Crystal, Space group, System, Method, Theoretical minimum direct band gap [eV], expt.
zinc-blende CdS, F-43m, "(110) surface, 16.8 Å film", rSCAN, 1.752, "bulk CdS (sphalerite, F-43m): band gap = 2.42 eV (298 K)"